DFT results

formula  space group  functional  remark  net moment [μB per atom]
triclinic SbBr4Cl5  P-1, No. 2  optB86b-vdW  -  0.00
triclinic Li7Nb12O24  P-1, No. 2  r2SCAN meta-GGA  the magnetic order is undecided  0.05
rhombohedral La4NiMn3O12  R-3, No. 148  r2SCAN+U  -  0.65
VNiSi  Pnma  r2SCAN meta-GGA  -  0.00